1. FeZrTaO6 (P42nm): G0W0 from r2SCAN spin-conserving Eg^dir (G0W0/r²SCAN) 3.51 eV, energy separation between spin-up and spin-down conduction band edges from one-shot GW on r2SCAN 0.00 eV, Eg (G0W0/r2SCAN) 3.43 eV, energy separation between the spin-up and spin-down valence band maxima in single-shot GW starting from r2SCAN 0.00 eV